RPBE predicts that RhPd2 in I4/mmm (remark: on (001)) has an areal double-layer capacitance C_dl from DFT-RPBE of 16.1 μF/cm² and a zero-charge potential calculated with the RPBE functional of 0.03 V.
r²SCAN predicts that CuBeGaTe3 in Cm, #8 has a volume of 25.7 Å3/atom.
r²SCAN predicts that AlZr3N2 in P63/mmc, #194 has an elongation of the equilibrium morphology of 1.38, an equilibrium crystal shape (ECS) flatness of 1, a percentage of total facet area from the dominant form in the equilibrium morphology of 48 %, a Wulff-shape surface energy Σγ_hkl A_hkl/ΣA_hkl of 1.83 J/m^2, a 5 nm particle formation energy of -1.220 eV per atom and a sphericity of the equilibrium crystal shape of 0.91.
GGA-PBEsol gives the SrPd2Pt3(10-10) surface in P6/mmm, #191 a work function Φ of 3.34 eV.
r²SCAN gives ordered Ge0.5Si0.5O2 in I-4, #82 a magnetic moment of 0.00 Bohr magnetons per atom.
HSE06 predicts that Rb2Ca(CO3)2 in R-3m has a calculated electronic band gap of 6.38 eV.
r2SCAN+rVV10 gives the (121) surface of Sr3SiO in Pnma a γ_surf of 0.81 J/m^2.
r2SCAN+U+rVV10 gives MgCoO2 in P21/m a magnetic moment of 0.00 Bohr magnetons per atom.
r²SCAN predicts that the (021) surface of Ca3Bi2O in Cmcm has a work function Φ of 3.91 eV.
r2SCAN+rVV10 predicts that Pt4Cu3 in R-3m has a Wulff-shape surface energy Σγ_hkl A_hkl/ΣA_hkl of 1.94 J/m^2, a percentage of total facet area from the dominant form in the equilibrium morphology of 46 %, an equilibrium crystal shape (ECS) flatness of 1.401, an elongation of the equilibrium morphology of 1, a sphericity of the equilibrium crystal shape of 0.89 and a 5 nm particle formation energy of 0.075 eV per atom.
r2SCAN+rVV10 predicts that the (012) surface of BaCa(CO3)2 in P21/m has an ionization potential of 5.87 eV.
r²SCAN predicts that antiperovskite Ca3AuN has a modulus of elasticity in shear of 32 GPa and a Young's modulus of 82 GPa.